Crystal	Space group	System	Functional	Result
γ-orthorhombic B	-	300 K	DFT-r2SCAN	cubic anharmonic force as a percentage of the harmonic force at classical thermal displacements 13; percentage contribution of four-phonon processes to the scattering of heat-carrying phonons 11; Wigner coherence term as a percentage of total κ_L 1
TaO2	I41/a	at 600 K	DFT-r2SCAN	cubic anharmonic force as a percentage of the harmonic force at classical thermal displacements 21; percentage contribution of four-phonon processes to the scattering of heat-carrying phonons 7; Wigner coherence term as a percentage of total κ_L 17
orthorhombic MgIrO4	Pnc2	600 K	DFT-r2SCAN	cubic anharmonic force as a percentage of the harmonic force at classical thermal displacements 20; percentage contribution of four-phonon processes to the scattering of heat-carrying phonons 6; Wigner coherence term as a percentage of total κ_L 4
monoclinic Ba4GeI4	C2/m	300 K	r2SCAN+rVV10	cubic anharmonic force as a percentage of the harmonic force at classical thermal displacements 25; percentage contribution of four-phonon processes to the scattering of heat-carrying phonons 11; Wigner coherence term as a percentage of total κ_L 9
Co4SnSe8	F-43m	at 600 K	DFT-r2SCAN	cubic anharmonic force as a percentage of the harmonic force at classical thermal displacements 22; percentage contribution of four-phonon processes to the scattering of heat-carrying phonons 6; Wigner coherence term as a percentage of total κ_L 4
orthorhombic YVS3	Pnma	300 K	DFT-r2SCAN	cubic anharmonic force as a percentage of the harmonic force at classical thermal displacements 17; percentage contribution of four-phonon processes to the scattering of heat-carrying phonons 11; Wigner coherence term as a percentage of total κ_L 10
monoclinic ZrSeS	P2_1/m	300 K	r2SCAN+rVV10	cubic anharmonic force as a percentage of the harmonic force at classical thermal displacements 18; percentage contribution of four-phonon processes to the scattering of heat-carrying phonons 9; Wigner coherence term as a percentage of total κ_L 2
orthorhombic Mg14ZnMnO16	Pmmm	300 K	r2SCAN+U	cubic anharmonic force as a percentage of the harmonic force at classical thermal displacements 13; percentage contribution of four-phonon processes to the scattering of heat-carrying phonons 5
monoclinic Li2TeO3	C2/c	300 K	r2SCAN+rVV10	cubic anharmonic force as a percentage of the harmonic force at classical thermal displacements 19; percentage contribution of four-phonon processes to the scattering of heat-carrying phonons 9; Wigner coherence term as a percentage of total κ_L 5
SnTeSe4	C2/m	at 300 K	r2SCAN+rVV10	cubic anharmonic force as a percentage of the harmonic force at classical thermal displacements 17; percentage contribution of four-phonon processes to the scattering of heat-carrying phonons 6; Wigner coherence term as a percentage of total κ_L 4
monoclinic BiScSe3	P2_1/m	300 K	r2SCAN+rVV10	cubic anharmonic force as a percentage of the harmonic force at classical thermal displacements 20; percentage contribution of four-phonon processes to the scattering of heat-carrying phonons 9; Wigner coherence term as a percentage of total κ_L 7
tetragonal BaGa4Sb2O12	I4/m	300 K	DFT-r2SCAN	cubic anharmonic force as a percentage of the harmonic force at classical thermal displacements 13; percentage contribution of four-phonon processes to the scattering of heat-carrying phonons 7; Wigner coherence term as a percentage of total κ_L 10
mackinawite (FeS)	P4/nmm	600 K	r2SCAN+rVV10	cubic anharmonic force as a percentage of the harmonic force at classical thermal displacements 29; percentage contribution of four-phonon processes to the scattering of heat-carrying phonons 50; Wigner coherence term as a percentage of total κ_L 3
Mn5Si3-type Ti5Si3	-	300 K	DFT-r2SCAN	cubic anharmonic force as a percentage of the harmonic force at classical thermal displacements 12; percentage contribution of four-phonon processes to the scattering of heat-carrying phonons 4; Wigner coherence term as a percentage of total κ_L 2
tavorite LiV(PO4)F	-	300 K	r2SCAN+U	cubic anharmonic force as a percentage of the harmonic force at classical thermal displacements 14; percentage contribution of four-phonon processes to the scattering of heat-carrying phonons 14; Wigner coherence term as a percentage of total κ_L 16
Ca2ScNbO6	P21/c	at 300 K	DFT-r2SCAN	cubic anharmonic force as a percentage of the harmonic force at classical thermal displacements 15; percentage contribution of four-phonon processes to the scattering of heat-carrying phonons 10; Wigner coherence term as a percentage of total κ_L 14
orthorhombic RbBe2PH2	Cmcm	300 K	DFT-r2SCAN	cubic anharmonic force as a percentage of the harmonic force at classical thermal displacements 20; percentage contribution of four-phonon processes to the scattering of heat-carrying phonons 11; Wigner coherence term as a percentage of total κ_L 3
rhombohedral SmZnPO	R-3m	300 K	DFT-r2SCAN	cubic anharmonic force as a percentage of the harmonic force at classical thermal displacements 18; percentage contribution of four-phonon processes to the scattering of heat-carrying phonons 7; Wigner coherence term as a percentage of total κ_L 2
orthorhombic Sc2Se2S	Immm	300 K	DFT-r2SCAN	cubic anharmonic force as a percentage of the harmonic force at classical thermal displacements 18; percentage contribution of four-phonon processes to the scattering of heat-carrying phonons 7; Wigner coherence term as a percentage of total κ_L 2
rhombohedral FeBr3	R-3	300 K	r2SCAN+U+rVV10	cubic anharmonic force as a percentage of the harmonic force at classical thermal displacements 19; percentage contribution of four-phonon processes to the scattering of heat-carrying phonons 9; Wigner coherence term as a percentage of total κ_L 5
Ag2Cu2O3	I41/amd	at 300 K	DFT-r2SCAN	cubic anharmonic force as a percentage of the harmonic force at classical thermal displacements 20; percentage contribution of four-phonon processes to the scattering of heat-carrying phonons 14; Wigner coherence term as a percentage of total κ_L 8
cubic AuGaCr4S8	F-43m	600 K	DFT-r2SCAN	cubic anharmonic force as a percentage of the harmonic force at classical thermal displacements 24; percentage contribution of four-phonon processes to the scattering of heat-carrying phonons 18; Wigner coherence term as a percentage of total κ_L 11
monoclinic Cs3Ba2USe6	C2/m	300 K	r2SCAN+rVV10	cubic anharmonic force as a percentage of the harmonic force at classical thermal displacements 22; percentage contribution of four-phonon processes to the scattering of heat-carrying phonons 14; Wigner coherence term as a percentage of total κ_L 10
orthorhombic BaSrSiO4	P2_12_12_1	600 K	DFT-r2SCAN	cubic anharmonic force as a percentage of the harmonic force at classical thermal displacements 21; percentage contribution of four-phonon processes to the scattering of heat-carrying phonons 14; Wigner coherence term as a percentage of total κ_L 43
luzonite-type InGa3P4	-	600 K	DFT-r2SCAN	cubic anharmonic force as a percentage of the harmonic force at classical thermal displacements 22; percentage contribution of four-phonon processes to the scattering of heat-carrying phonons 32; Wigner coherence term as a percentage of total κ_L 1
orthorhombic Y3NbO7	C222_1	300 K	DFT-r2SCAN	cubic anharmonic force as a percentage of the harmonic force at classical thermal displacements 14; percentage contribution of four-phonon processes to the scattering of heat-carrying phonons 25; Wigner coherence term as a percentage of total κ_L 33
monoclinic NiV(PO4)2	P2_1/m	300 K	r2SCAN+U	cubic anharmonic force as a percentage of the harmonic force at classical thermal displacements 13; percentage contribution of four-phonon processes to the scattering of heat-carrying phonons 5; Wigner coherence term as a percentage of total κ_L 3
orthorhombic MnGaSe3	Pnma	600 K	DFT-r2SCAN	cubic anharmonic force as a percentage of the harmonic force at classical thermal displacements 29; percentage contribution of four-phonon processes to the scattering of heat-carrying phonons 13; Wigner coherence term as a percentage of total κ_L 16
monoclinic EuPSe3	P2_1/c	300 K	r2SCAN+rVV10	cubic anharmonic force as a percentage of the harmonic force at classical thermal displacements 19; percentage contribution of four-phonon processes to the scattering of heat-carrying phonons 6; Wigner coherence term as a percentage of total κ_L 10
tetragonal Mg2SiSe4	I-42m	600 K	r2SCAN+rVV10	cubic anharmonic force as a percentage of the harmonic force at classical thermal displacements 25; percentage contribution of four-phonon processes to the scattering of heat-carrying phonons 21; Wigner coherence term as a percentage of total κ_L 7
monoclinic BaSnTe2	P2_1/c	300 K	r2SCAN+rVV10	cubic anharmonic force as a percentage of the harmonic force at classical thermal displacements 24; percentage contribution of four-phonon processes to the scattering of heat-carrying phonons 13; Wigner coherence term as a percentage of total κ_L 11
orthorhombic CuMnZrS4	Imma	300 K	DFT-r2SCAN	cubic anharmonic force as a percentage of the harmonic force at classical thermal displacements 22; percentage contribution of four-phonon processes to the scattering of heat-carrying phonons 9; Wigner coherence term as a percentage of total κ_L 10